DFT results

Calculations on AlBNSb in Pmm2, #25 with rev-vdW-DF2 yield a formation energy of 0.0 eV per atom.
Calculations on Zn2GeP2Br2 in C2, #5 with DFT (PBE) yield a formation energy of -0.3 eV per atom.
Calculations on InVCGe in R3m, #160 with LAK (remark: doubtful: it includes the strain energy of another functional's geometry) yield a formation energy of 0.6 eV per atom.
With MACE-MPA-0 (machine-learned potential), we obtain for SiNi6Al in P4/mmm, #123 a formation energy of -0.4 eV per atom.
Calculations on IrPtNi6Si8 in Pm, #6 with DFT (PBE) (remark: doubtful: it includes the strain energy of another functional's geometry) yield a formation energy of -0.5 eV per atom.
With DFT (LDA), we obtain for CaBe2N2 in P-3m1, #164 (remark: doubtful: it includes the strain energy of another functional's geometry) a formation energy of -1.4 eV per atom.
With DFT (PBE), we obtain for InAlAsSb in Pmm2, #25 a formation energy of -0.2 eV per atom.
With PBE+D3(BJ), we obtain for Sb2Sr2CaZn2O8 in I4/mmm a formation energy of -1.8 eV per atom.